[DFT (r2SCAN)] ScZn2Ga intermetallic in No. 63: absorption cross section per particle volume (C_abs/V) for a small sphere immersed in water, 400 to 700 nm = 14 μm²/μm³, absorption cross section per particle volume (C_abs/V) for a small sphere immersed in water, 700 to 1350 nm = 5.0 μm²/μm³
[DFT (r2SCAN)] Y3Ni2Cu9 in Immm: absorption cross section per particle volume (C_abs/V) for a small sphere immersed in water, 400 to 700 nm = 19 μm²/μm³, absorption cross section per particle volume (C_abs/V) for a small sphere immersed in water, 700 to 1350 nm = 4.9 μm²/μm³
[DFT (r2SCAN)] Hf2TaPt9 intermetallic in No. 123: absorption cross section per particle volume (C_abs/V) for a small sphere immersed in water, 400 to 700 nm = 6.8 μm²/μm³, absorption cross section per particle volume (C_abs/V) for a small sphere immersed in water, 700 to 1350 nm = 1.8 μm²/μm³
[DFT (r2SCAN)] BaAgIn2Sn intermetallic in No. 107: absorption cross section per particle volume (C_abs/V) for a small sphere immersed in water, 400 to 700 nm = 13 μm²/μm³, absorption cross section per particle volume (C_abs/V) for a small sphere immersed in water, 700 to 1350 nm = 4.7 μm²/μm³
[DFT (r2SCAN)] CaScIn in P63/mmc: absorption cross section per particle volume (C_abs/V) for a small sphere immersed in water, 400 to 700 nm = 23 μm²/μm³, absorption cross section per particle volume (C_abs/V) for a small sphere immersed in water, 700 to 1350 nm = 4.3 μm²/μm³
[DFT (r2SCAN)] Ca8Ag2Bi intermetallic in No. 12: absorption cross section per particle volume (C_abs/V) for a small sphere immersed in water, 400 to 700 nm = 39 μm²/μm³, absorption cross section per particle volume (C_abs/V) for a small sphere immersed in water, 700 to 1350 nm = 6.7 μm²/μm³
[DFT (r2SCAN)] CuAu5 intermetallic in No. 38: absorption cross section per particle volume (C_abs/V) for a small sphere immersed in water, 400 to 700 nm = 30 μm²/μm³, absorption cross section per particle volume (C_abs/V) for a small sphere immersed in water, 700 to 1350 nm = 1.6 μm²/μm³
[DFT (r2SCAN)] PdCu3Zn4 intermetallic in No. 139: absorption cross section per particle volume (C_abs/V) for a small sphere immersed in water, 400 to 700 nm = 29 μm²/μm³, absorption cross section per particle volume (C_abs/V) for a small sphere immersed in water, 700 to 1350 nm = 0.86 μm²/μm³
[DFT (r2SCAN)] CsCl-type AgSc: absorption cross section per particle volume (C_abs/V) for a small sphere immersed in water, 400 to 700 nm = 27 μm²/μm³, absorption cross section per particle volume (C_abs/V) for a small sphere immersed in water, 700 to 1350 nm = 11 μm²/μm³
[DFT (r2SCAN)] W3Rh5 intermetallic in No. 65: absorption cross section per particle volume (C_abs/V) for a small sphere immersed in water, 400 to 700 nm = 8.0 μm²/μm³, absorption cross section per particle volume (C_abs/V) for a small sphere immersed in water, 700 to 1350 nm = 2.5 μm²/μm³
[DFT (r2SCAN)] Ni4La2GeAs3 in No. 115: absorption cross section per particle volume (C_abs/V) for a small sphere immersed in water, 400 to 700 nm = 17 μm²/μm³, absorption cross section per particle volume (C_abs/V) for a small sphere immersed in water, 700 to 1350 nm = 8.0 μm²/μm³
[DFT (r2SCAN)] PdPtIn2 in P4/mmm: absorption cross section per particle volume (C_abs/V) for a small sphere immersed in water, 400 to 700 nm = 26 μm²/μm³, absorption cross section per particle volume (C_abs/V) for a small sphere immersed in water, 700 to 1350 nm = 5.5 μm²/μm³
[DFT (r2SCAN)] In2ZnIr2NiZr3 in No. 38: absorption cross section per particle volume (C_abs/V) for a small sphere immersed in water, 400 to 700 nm = 12 μm²/μm³, absorption cross section per particle volume (C_abs/V) for a small sphere immersed in water, 700 to 1350 nm = 4.6 μm²/μm³
[DFT (r2SCAN)] CuGaAl2 intermetallic in No. 123: absorption cross section per particle volume (C_abs/V) for a small sphere immersed in water, 400 to 700 nm = 4.9 μm²/μm³, absorption cross section per particle volume (C_abs/V) for a small sphere immersed in water, 700 to 1350 nm = 1.5 μm²/μm³
[DFT (r2SCAN)] ScHf2Pd2 intermetallic in No. 127: absorption cross section per particle volume (C_abs/V) for a small sphere immersed in water, 400 to 700 nm = 22 μm²/μm³, absorption cross section per particle volume (C_abs/V) for a small sphere immersed in water, 700 to 1350 nm = 4.4 μm²/μm³
[DFT (r2SCAN)] Ca3Mg7In4 intermetallic in No. 12: absorption cross section per particle volume (C_abs/V) for a small sphere immersed in water, 400 to 700 nm = 17 μm²/μm³, absorption cross section per particle volume (C_abs/V) for a small sphere immersed in water, 700 to 1350 nm = 4.3 μm²/μm³